Computed values

Formula & Functional & Remark & 200 °C forward rate constant, log10(k/s⁻¹) & 300 °C forward rate constant, log10(k/s⁻¹) & 400 °C forward rate constant, log10(k/s⁻¹) & lg(k$_{rev}$/s⁻¹) at 300 °C, site-normalised, unit coverages \\
\hline
reaction Co(EtCp)* → Co* + (EtCp)* on Co(0001) & harmonic transition-state theory on optB88-vdW//rev-vdW-DF2 & the same calculation in rev-vdW-DF2 missed its lab check on barriers; the saddle has no imaginary mode on a rigid slab & 5.0 & 6.2 & 7.1 & 9.0 \\